Simulation summary

With MACE-MPA-0 (machine-learned potential), we obtain for VNb3C2 (P3m1) (remark: doubtful: the cell is unstable against strain in DFT) an elastic constant C44 of 65.15 GPa, a Poisson's ratio (Hill average) of 0.338, a longitudinal speed of sound in a polycrystal of 6.960 km/s, a transverse speed of sound in a polycrystal of 3.442 km/s and an elastic Debye temperature of 485.2 K.
With DFT (PBEsol), we obtain for Co9Mg5P7 (P-6) (+2% uniaxial strain along [0001]) a mean transverse strain of -0.585 %.
Calculations on ordered Cd0.5Hg0.5S (P3m1) (+0.8% biaxial strain in the (10-10) plane) with Stillinger-Weber (force field) yield a volume of 25.2 Å³/atom.
Calculations on PtPdTe2 (P-3m1) (at 4 GPa) with DFT (PBEsol) yield a change in volume of -2.981 %.
With DFT (PBE), we obtain for WMo (Cmmm) a volume of 16.0 Å³/atom.
With DFT (PBE), we obtain for BiSnCuAg (Pmm2) a calculated band gap of 0.00 eV.
With PET-MAD-S 1.6 (machine-learned potential), we obtain for AlHf (P4/mmm) a lowest optical phonon at the zone centre (negative if imaginary) of 246.5 cm⁻¹.
Calculations on Th2N2S (I4/mmm) with DFT (PBEsol) (remark: without LO-TO splitting) yield a highest zone-center phonon of 586 cm-1.
Calculations on SnTiBa2O6 (Amm2) with rigid-ion Morse (force field) (remark: doubtful) yield a volume of 13.4 Å³/atom.
Calculations on Ba6SnPbO2 (Fm-3m) with DFT (PBE) yield a longitudinal speed of sound in a polycrystal of 3.473 km/s, a transverse speed of sound in a polycrystal of 2.103 km/s and an elastic Debye temperature of 213.7 K.
Calculations on ordered Zr0.75Hf0.25O2 (Pmm2) (+1% uniaxial strain along [001]) with DFT (PBEsol) yield a volume of 11.1 Å³/atom.
Calculations on ordered Zr0.5Ti0.5GeSi (F222) with DFT (PBE) yield a density of states within about 0.2 eV of the Fermi level of 0.361 states/eV per atom.